Calculated properties

one S atom on free-standing graphene with a single C vacancy by transition-state theory on HSE06-D3(BJ) on r2SCAN+rVV10 geometries (remark: not checked against measurements; only between two bound sites, not for getting free; rough, by a factor of ten or more; no tunnelling) => log10 k (k in s⁻¹) for crossing the sheet's penetration barrier at 25 °C, starting from the landing site -28.4, log10 k (k in s⁻¹) for crossing the sheet's penetration barrier at 400 °C, starting from the landing site -5.4
surface reaction CH3N(C)CH2_ads → CH3N(C)CH_ads + H_ads on single-crystal W(110) by rev-vdW-DF2 => TS C···H distance (bond cleavage) 1.53 angstrom, ν‡ (magnitude of the imaginary frequency, fixed slab) 1014 cm⁻¹, net QTAIM charge on the adsorbate in the transition state -1.39 e, E_ZPE(TS) − E_ZPE(IS) -0.15 eV
single gas-phase pair of neutral Cu and Hf atoms, interaction energy as a fraction of the bare internuclear repulsion, lowest state identified by scalar-relativistic r2SCAN (remark: not checked against measurements; lacks spin-orbit coupling, which matters here) => screening function at r = 1 Å 0.00468, screening function at r = 1.1 Å 0.00313, screening function at r = 1.2 Å 0.00208, screening function at r = 1.3 Å 0.00137, screening function at r = 1.4 Å 0.000900, screening function at r = 1.5 Å 0.000578
wurtzite AlN with Lu on 33.3% of the cation sites, (0001) film at -1% biaxial strain, one quasi-random Al32Lu16N48 cell by DFT-LDA (remark: the same calculation in r2SCAN+rVV10 missed its lab check) => εxx^∞ (x ⊥ c) 5.44, optical dielectric constant along the c-axis 5.62
reaction in which water breaks the Si-H bond of aqueous SiF3-H, associative route in pure H₂O, 3 explicit waters in addition to the reactants by ωB97M-V/C-PCM//B3LYP-D4 (remark: this method missed its lab check; in ωB97M-V/SMD it lies below a neighboring minimum, so is no barrier from that side) => Gibbs free energy change from the isolated reactants to the second transition state (hydrogen transfer) at 25 °C 14.0 kJ mol⁻¹
(111)-oriented CoSi2 with a bare surface ending in the atomic planes Si, Co, Si, Al atom (bonded to O and 2 C, and to Co of the surface) of intact adsorbed AlMe2(OiPr), surface coverage 0.91 nm⁻² by r2SCAN ΔSCF on r2SCAN+rVV10 geometries (remark: its lab check passed, but had no case like this; its calibration, in a metal, may not carry over; at best metastable, as a reacted form is lower) => Al 2p3/2 core-level binding energy relative to EF (calibrated against one experimental peak) 72.47 eV
the gas-phase reaction RuCp2 + SiH(NH2)3 → RuHCp + Si(NH2)3(cyclo[CHCHCHCHCH]), second reactant: a molecular model of a hydride on nitride; surface modeled: silicon nitride by ωB97X-D3(BJ) (remark: another of the model's groups binds in the highest saddle, which may lie too low) => Δ‡S at 298 K and 1 bar (singlet PES, referenced to separated reactants) -175.5 J/(mol K), ΔE_ZPE (singlet TS minus separated reactants) 3.7 kJ mol⁻¹
amorphous Si40C44H60 (SiC:H, [H] = 42 at.%), reaction Si-H + NH3 → Si-NH2 + H2 of one molecule with one Si-H bond, 3-bond average, typical sites by r2SCAN+rVV10 (remark: this method missed its lab check on reaction energies; the glass is a bond-switching model) => reaction energy (relative to the gas-phase molecule and pristine glass, by-product in the gas phase, negative if exothermic) 0.01 eV
amorphous SiO2 with 4.1 OH per nm², band of the bend of OH bonded to Si (mixed with the Si-O stretch of OH bonded to Si; motion of the slab's own bonds; the higher in wavenumber of 2 such; one mode per cell) at the reacting site before the step O-H* + SiPh(OMe)3 → O-SiPh(OMe)2* + MeOH, 1.5 nm² cell by rev-vdW-DF2 (remark: not checked against measurements; one small patch, and a learned potential made the glass; less sure, as it couples to atoms that were held) => IR intensity per cell with the field normal to the surface 87 km/mol
amorphous Al3O3N, reaction Al-O + H2O → Al-OH + H-O of one molecule with one Al-O bond, at one 1.72 Å bond picked as typical, with the attacked Al bonded to 3 O and 1 N, and the leaving O to 3 Al at angles of 109° and 144° to the bond by r2SCAN+rVV10 (remark: barely checked against measurements; a learned potential made the glass; other bonds change too; probably about 0.2 eV too low, to judge by coupled cluster on molecules; the search is unsure in glasses with a metal; the attacked bond doesn't fully break; includes a lasting rearrangement of the glass) => ΔE‡ (relative to the separated gas molecule and glass) 1.41 eV
amorphous mixed oxide of indium, gallium and zinc in the atomic proportions 3:1:2, In atom (bonded to 5 O at 2.01 to 2.26 Å), quenched structure 4, no defects by HSE06 on r2SCAN geometries (remark: such values missed their lab check, which had only other elements; a learned potential made the glass) => ¹¹⁵In nuclear quadrupole coupling constant (C_Q) -409 MHz
amorphous In-Ga-Zn oxide (In:Ga:Zn = 1:3:2), Ga atom (bonded to 4 O; 3.96 Å from the defect) at an O vacancy (charge +2; the missing O was bonded to 2 In and 2 Zn; nearest metals In at 2.0 Å, In at 2.2 Å, Zn at 2.7 Å, Zn at 3.2 Å and Zn at 3.7 Å) by LAK on r2SCAN geometries (remark: such values missed their lab check; a learned potential made the glass) => C_Q(⁷¹Ga) 14.2 MHz
gas-phase dissociation TiCp(NMe2) → Ti(NMe2) + Cp by r2SCAN-D4//ωB97X-D3(BJ) (remark: not checked against measurements; a ground state's spin is unsure) => BDE at 0 K 4.20 eV
Si–C bond cleavage in the SiC or SiCO cluster model Si(OH)3-CH2SiH3 by HF2⁻ in aqueous solution, 1 further explicit water, etchant at 1 mol/L, associative path by r2SCAN-D4/SMD//B3LYP-D4 (remark: this method missed its lab check; B3LYP-D4 and ωB97M-V disagree, so the saddle may be misplaced; with so few waters the separated reactants lie too high, so the etchant seems too reactive) => activation free energy at 25 °C (largest rise from the reactants or any earlier minimum) 122.9 kJ mol⁻¹, base-10 logarithm of the per-bond Eyring rate in s⁻¹ at 25 °C and an etchant concentration of 1 mol L⁻¹ -8.7
1,3-dimethylimidazol-2-ylidene adsorbed on hydroxylated monoclinic ZrO2(-111), with 4.5 bridging OH per nm², not dissociated, surface concentration 0.75E14 cm-2 by RPBE-D3//r2SCAN+rVV10 (remark: not checked against measurements; a bond of the surface opens) => Ead (negative values indicate attraction to the surface) -1.52 eV
the gas-phase dissociation GeCl3(O2CH) → GeCl2(O2CH) + Cl by PBE0-D3(BJ)//ωB97X-D3(BJ) (remark: not checked against measurements) => BDE at 0 K 3.71 eV
second saddle point along the reaction path for Si–O bond rupture by HCl in water-solvated Si(OSiH3)F2-OSiH3 (cluster model for SiO2), 3 further explicit waters, etchant at 1 mol/L, its parts already together, associative path; at this point: Si-Cl forms and H transfer by B3LYP-D4/C-PCM => silicon–oxygen separation along the bond to the leaving group 1.781 angstrom, absolute value of the imaginary frequency 274 cm⁻¹, bond-forming Si–Cl distance 2.576 angstrom, angle between the forming bond and the leaving-group bond 88 °
monoclinic P21/c ZrO2 with 9.38% cation-site Ca doping and 4.69% of O sites vacant for charge compensation, stress-free, Zr29Ca3O61 SQS supercell, one configuration by HSE => mean static dielectric constant at fixed strain 18.8, smallest principal static relative permittivity, strain-clamped 16.6, ε2^S (static, ε1^S ≤ ε2^S ≤ ε3^S, principal values) 19.3, highest principal static k value at fixed strain 20.5
vacancy-compensated Fe-doped Pca2₁ HfO2, Fe on 6.25% of cation sites and vacancies on 1.56% of O sites, stress-free, Hf30Fe2O63 SQS supercell, one configuration by r2SCAN+rVV10 => effective number of nearest neighbors of Fe 5.4, mean bond length of iron atoms 2.044 angstrom, effective number of nearest neighbors of Hf 6.7, mean bond length of hafnium atoms 2.126 angstrom, effective number of nearest neighbors of O 3.4, mean bond length of oxygen atoms 2.121 angstrom
cubic indium phosphide (F-43m, No. 216), Ru_In, dopant-favourable growth limit, (Δμ_Ru, Δμ_In) = (-0.78, -0.05) eV with respect to the elements by r2SCAN+rVV10 with HSE06 band edges (remark: not checked against measurements) => formation energy in the +1 charge state with the Fermi level at the valence band maximum 1.77 eV, formation energy in the 0 charge state with the Fermi level at the valence band maximum 2.66 eV, formation energy in the -1 charge state with the Fermi level at the valence band maximum 4.07 eV, midgap formation energy 2.48 eV
ordered In0.75Al0.25As (P-43m, No. 215), Zr_Al, ordered alloy by r2SCAN+rVV10 with HSE06 band edges (remark: this method missed its lab check) => q_max (stable charge states) 1 e, q_min (lowest stable charge state) 0.00 e
ionizing collision of an electron with a free RhS2 molecule producing RhS + S⁺ + 2e by CCSD(T)//ωB97X-D3(BJ) (remark: not checked against measurements; some of this molecule's thresholds have a large triples correction; a ground state's spin is unsure; a species has a lower, rearranged form) => thermodynamic threshold (T = 0 K) 13.50 eV
vapor-phase ligand metathesis of ScCl3 with SiH2Cl2 giving ScHCl2 and SiHCl3 by ωB97X-D3(BJ) => length of the new scandium–hydrogen bond in the first reaction product 1.79 angstrom, Sc–H Mayer bond order in the first product (new bond) 0.96, charge on Sc in the first product from Hirshfeld population analysis 0.71 e, newly formed Si–Cl bond distance in product 2 2.03 angstrom, Mayer bond order of the new Si-Cl bond in the second product 1.22, q_Hirshfeld(Si) in product 2 0.35 e
the reaction SiCl3* → SiCl2* + Cl* on Co/Si-terminated CoSi(100) by optB88-vdW//rev-vdW-DF2 (remark: not checked against measurements) => reaction energy for separately adsorbed reactants and products 0.19 eV